First-principles data

HSE06 on r2SCAN geometries run on Si (Fd-3m), interstitial Ti at the 90° Shockley partial, Burgers vector 1/6⟨112⟩, line along ⟨110⟩, glide plane (111), core structure: glide set, with the double-period reconstruction, one defect per 15.4 Å of line (remark: the same calculation in r2SCAN missed its lab check) finished: binding energy to the dislocation (positive if they attract, Fermi level 0.09 eV above the valence band) = 0.44 eV, binding energy to the dislocation (positive if they attract, Fermi level 0.97 eV above the valence band) = 0.44 eV